Computed values

compound	symmetry	system	functional	remark	result
FePt₂Ni	P4/mmm	-	HSE03	-	lowest zone-center optical phonon frequency (negative if imaginary) 104.8 cm-1
Ga₃AlNSbAs₂	Pm	-	optB88-vdW	-	computed bandgap 0.00 eV
MoNiSn	P63/mmc	-	N12-SX	-	computed bandgap 0.00 eV
BaLaMnO4	I4mm	-	DFT (PBEsol)	-	single-crystal elastic constant C13 103.0 GPa; single-crystal elastic constant C33 147.2 GPa; single-crystal elastic constant C44 61.64 GPa; largest on-site spin moment 3.258 μ_B; Poisson's ratio (Hill) 0.310; longitudinal sound velocity vl (polycrystalline) 5.454 km/s
PbCrF6	R-3	on the lattice of PbMoF6	DFT (PBEsol)	doubtful	largest on-site spin moment 1.699 μ_B
Ca₃Mn₂O₅	Immm	-	r2SCAN+rVV10	-	mean atomic volume 12.2 Å^3/atom
Ga₇NP₆	R3m	-	DFT (LDA)	doubtful: it includes the strain energy of another functional's geometry	enthalpy of formation -0.35 eV per atom
Cu₃N	Pm-3m	(001)-plane biaxial strain: +2.25%, cell clamped out of plane	hybrid DFT (HSE06)	-	lowest zone-center optical phonon frequency (negative if imaginary) 103.9 cm-1
Na₂CdSiSe₂Te₂	C2	-	DFT (r2SCAN)	-	hole conductivity effective mass (directional harmonic mean) 1.033 m0
Hf₂Co	P-3m1	fixed Hf₂Ru cell	MS1	-	density of states N(E) averaged over approximately EF ± 0.2 eV 1.386 states/eV per atom
Cs₂LiCdF₆	I4/mmm	-	HISS	doubtful: it relaxed to a cell whose proportions differ from the given one's by over 8%	computed bandgap 0.00 eV
1T-ZrTe₂	P-3m1	+3% uniaxial deformation along [1-100]	rVV10	-	lowest zone-center optical phonon frequency (negative if imaginary) 96.30 cm-1
InSeF	C2/m	-	DD-RSH-CAM	-	computed smallest valence-to-conduction band gap at the same k-point 2.919 eV
Ag2InCl3	Immm	-	DFT (PBEsol)	-	mean atomic volume 24.2 Å^3/atom
Al₂AsSb	P3m1	-	DFT (LDA)	-	shear sound speed (polycrystalline) 2.934 km/s; Debye temperature from elastic constants 331.0 K
CaTa2O6	C2/m	-	MACE-MPA-0 (machine-learned potential)	-	Debye temperature from elastic constants 388.5 K